Simulation summary

| compound | symmetry | theory | result |
|---|---|---|---|
| ScZrRuFe | F-43m, No. 216 | HSE06 | volume 16.0 Å³/atom |
| BaAg2AuZn | I4mm | r2SCAN+rVV10 | formation energy -0.33 eV/atom |